When orthorhombic MoW2NbSe8 [#25] (uniaxially strained by +3% along [001]) is calculated with PBE+D3(BJ), the energy relative to the unstrained cell is 8.991 meV/atom and the uniaxial stress, positive in tension is 4.780 GPa.